Simulation summary

At the RPBE ΔSCF on r2SCAN+rVV10 geometries level, a Cl atom (bonded to Ti of the surface) of reacted SiMe2Cl2 (split into C2H6ClSi (on Ti) and Cl (on Ti)) on clean TiN(100) slab (areal coverage of 0.86 per square nanometer) (remark: its lab check passed, but had no case like this; other products may be lower) shows a core-level Cl 2p3/2 binding energy (from the Fermi level, calibrated to one measured line) of 198.04 eV.
According to HSE06 ΔSCF on r2SCAN+rVV10 geometries, a Cl atom (in Cl3HMoO; bonded to Mo, and to Hf of the surface; one of 2 alike) of the adsorbed product of the step O-MoCl4* + H2O → O-MoCl3(OH)* + HCl (earlier: MoCl5 binds at O-H and loses Cl as HCl) on hydroxylated ($\bar{1}$11) surface of monoclinic HfO$_2$ with 2.3 terminal and 2.3 bridging OH groups per nm² (areal coverage of 0.76 per square nanometer) (remark: its lab check passed, but had no case like this; the product may have lower forms) has a core-level Cl 2p3/2 binding energy (from the vacuum level of the adsorbate-free surface, calibrated to one measured line) of 204.10 eV.
At the PBEsol ΔSCF on r2SCAN+rVV10 geometries level, a Cl atom (bonded to Al; one of 3 alike) of intact adsorbed AlCl3 on α-cristobalite SiO$_2$(101) surface carrying 4.9 Si-H per nm² (areal coverage of 0.61 per square nanometer) (remark: its lab check passed, but had no case like this) shows a core-level Cl 2p3/2 binding energy (from the vacuum level of the adsorbate-free surface, calibrated to one measured line) of 204.40 eV.
At the PBEsol ΔSCF on r2SCAN+rVV10 geometries level, a Cl atom (bonded to Zn of the surface) of the adsorbed product of the step O-SnCl3* + H2O → O-SnCl2(OH)* + HCl (earlier: SnCl4 binds at O-H and loses Cl as HCl) on hydroxylated w-ZnO(0001) with a bridging OH coverage of 5.6 nm⁻² (areal coverage of 0.92 per square nanometer) (remark: its lab check passed, but had no case like this; the slab has an unscreened polarization field; the slab's own field lowers the top's lines by roughly 0.2 eV against the substrate's; the product may have lower forms) shows a core-level Cl 2p3/2 binding energy (from the vacuum level of the adsorbate-free surface, calibrated to one measured line) of 201.49 eV.